Computed values

1. AlAsBiIn (Pm, no. 6), As_i[0], calculated in a cell of 32 atoms: r2SCAN meta-GGA calculated electronic gap between occupied and empty levels 0.000 eV
2. cubic NSc, V_N[0], calculated in a cell of 54 atoms: DFT (PBE) calculated electronic gap between occupied and empty levels 0.000 eV
3. ordered Si0.5Sn0.25Ge0.25 (P-4m2, no. 115), V_Ge[0], calculated in a cell of 32 atoms: DFT (PBE) calculated electronic gap between occupied and empty levels 0.000 eV
4. ordered Si0.5Ge0.5 (P1, no. 1), V_Si[0] (site 4 of 5), calculated in a cell of 30 atoms: LAK calculated electronic gap between occupied and empty levels 0.000 eV
5. Hf2Sn2S7Te (Cm): rSCAN calculated electronic gap between occupied and empty levels 0.189 eV
6. Al2Ga4P5Sb (P1, no. 1), V_P[0] (site 4 of 5), calculated in a cell of 24 atoms: PW91 calculated electronic gap between occupied and empty levels 0.000 eV
7. Ba2O6PbTi (Cm, no. 8), O_i[0], calculated in a cell of 30 atoms: HSE06 hybrid DFT calculated electronic gap between occupied and empty levels 1.459 eV
8. HfZrSnSe6, neutral Hf-on-Zr antisite in a sheet, 36-atom cell: HSE06@PBE calculated electronic gap between occupied and empty levels 0.917 eV
9. AlIn3NP3 (Amm2, no. 38), V_In[0] (next to 1 N), calculated in a cell of 32 atoms: AM05 calculated electronic gap between occupied and empty levels 0.039 eV
10. CoKO2 (Cmme, no. 67), V_Co[0], calculated in a cell of 32 atoms: DFT-LDA (remark: doubtful: the moment doesn't fit the electron count, so bands are partly filled on this k-mesh) calculated electronic gap between occupied and empty levels 0.000 eV
11. AlGa4In2Sb7 (R3m, no. 160): r2SCAN+rVV10 calculated electronic gap between occupied and empty levels 0.133 eV
12. Al2NP (P3m1, no. 156), Ga_Al (3-fold site), biaxially strained by -0.5% in the ordered crystal's own (0001) plane, 1 out of 18: HSE06+D3(BJ) calculated electronic gap between occupied and empty levels 0.000 eV
13. B3PSb2 (P3m1, no. 156), V_Sb[0] (site 1 of 2), in-plane biaxial strain of +1%, (0001) orientation (pseudocubic {111}), 54-atom simulation cell: r2SCAN meta-GGA calculated electronic gap between occupied and empty levels 0.000 eV
14. Ge3SiO8 (Cmmm), Bi substituting for Ge (site 1 of 2), 1 in 6: HSE06 hybrid DFT calculated electronic gap between occupied and empty levels 0.000 eV
15. ordered In0.5Al0.5As0.5Sb0.5 (R3m, no. 160), Sn_In, substituted fraction x = 1/7: DFT (PBEsol) calculated electronic gap between occupied and empty levels 0.000 eV
16. ordered In0.5Ga0.5S0.5Se0.5, Ge_Ga in a sheet, substituted fraction x = 1/9: HSE06 hybrid DFT (remark: doubtful: the step to a band edge, which was taken from another method's bands, may not hold here) calculated electronic gap between occupied and empty levels 0.317 eV
17. AlMnO3 (P-1, no. 2), V_Al[0], calculated in a cell of 30 atoms: HSE06 hybrid DFT calculated electronic gap between occupied and empty levels 2.035 eV, total spin magnetic moment of the cell 1 μB, maximum local spin moment 3.247 μB
18. graphite (C) (P6_3/mmc, no. 194), H_i[0], calculated in a cell of 36 atoms: SCC-DFTB+LJ (tight binding) (remark: doubtful: the moment doesn't fit the electron count, so bands are partly filled on this k-mesh) calculated electronic gap between occupied and empty levels 0.000 eV
19. ZrSn2S5Se (P3m1), As substituting for Se, 1 in 4: PBE0 calculated electronic gap between occupied and empty levels 0.000 eV
20. ordered Hg0.5Zn0.5S0.5Se0.5 (P3m1, no. 156), Sb_Se, substituted fraction x = 1/9: DFT (PBEsol) calculated electronic gap between occupied and empty levels 0.000 eV, calculated largest energy gap near the Fermi level 0.251 eV
21. ordered Sn0.1Si0.9 (R3m, no. 160), Sb_Sn, substituted fraction x = 1/4: DFT (PBEsol) calculated electronic gap between occupied and empty levels 0.000 eV
22. ordered In0.25Ga0.75As0.75Sb0.25 (Cm, no. 8), C_As (next to 2 Ga and 2 In), 16.7% C substitution: r2SCAN meta-GGA calculated electronic gap between occupied and empty levels 0.000 eV
23. Ge7Si (R3m), neutral H interstitial, 32-atom cell: DFT (PBEsol) calculated electronic gap between occupied and empty levels 0.000 eV
24. As5Nb6P (C2, no. 5): DFT (PBE) calculated electronic gap between occupied and empty levels 0.019 eV
25. MnNiF4 (Cmmm): HSE06 hybrid DFT calculated electronic gap between occupied and empty levels 4.194 eV, maximum local spin moment 4.201 μB
26. Bi2OS2, Sn substituting for Bi (4-fold site) in a sheet, 1 in 8: HSE03 calculated electronic gap between occupied and empty levels 0.000 eV
27. Mo2Si6W (C222, no. 21), Mo_W[0], calculated in a cell of 36 atoms: rev-vdW-DF2 calculated electronic gap between occupied and empty levels 0.000 eV
28. ordered Ge0.25Si0.75 (P3m1, no. 156), H_i[0], calculated in a cell of 48 atoms: DFT (PBE) calculated electronic gap between occupied and empty levels 0.000 eV
29. beta-N2SZr2, As_S, 25% As substitution: DFT (PBEsol) calculated electronic gap between occupied and empty levels 0.000 eV
30. AgCaP (P-62m, no. 189): DFT (PBE) calculated electronic gap between occupied and empty levels 0.015 eV
31. Ba2MoO8RuSr2 (Amm2, no. 38), V_Ba[0] (site 1 of 2), calculated in a cell of 28 atoms: HSE03 calculated electronic gap between occupied and empty levels 0.643 eV, total spin magnetic moment of the cell 2 μB, maximum local spin moment 0.627 μB
32. Al2GaP2Sb (P3m1, no. 156): DFT (PBEsol) calculated electronic gap between occupied and empty levels 0.000 eV